Computed values

Task: estimate the rigid-ion Morse (force field) result for alpha-PbO2-type TiO₂ (+5.4% shear strain between [001] and [100]).
Answer: energy relative to the unstrained cell 12.62 meV/atom and shear stress 7.187 GPa

Q: What does hybrid DFT (HSE06) give for GdPb3 (R-3m)?
A: The theoretical band gap is 0.00 eV.

Task: estimate the MACE-MPA-0 (machine-learned potential) result for L12 TiCo₃ (-1.5% biaxial strain in the (001) plane) (remark: without LO-TO splitting).
Answer: highest zone-center phonon 288 cm⁻¹

Q: What does r²SCAN+D3(BJ)-ATM give for Sc2N (P63mc) (+1.2% biaxial strain in the (11-20) plane)?
A: The density of states within about 0.2 eV of the Fermi level is 0.715 states/eV per atom, the energy relative to the unstrained cell is 3.298 meV/atom and the mean in-plane stress, positive in tension is 2.745 GPa.

Q: What does hybrid DFT (HSE06) give for MgCdMn4Te6 (P3m1) (remark: not the ground state)?
A: The largest spin moment on one atom is 4.555 μB.

Q: What does DFT (PBEsol) give for ScBN2 (P2/m)?
A: The formation energy is -0.61 eV per atom.

Task: estimate the PET-OMAD-S (machine-learned potential) result for Sr₃Zn₄ (Immm, No. 71) (remark: without LO-TO splitting).
Answer: highest zone-center phonon 163 cm⁻¹

Q: What does DFT (PBEsol) give for Cd₃SSeTe (P3m1, No. 156)?
A: The lattice constant a is 4.330 Å, the lattice constant c is 10.65 Å, the density is 5.529 g/cm³ and the mean distance to the nearest neighbour is 2.609 Å.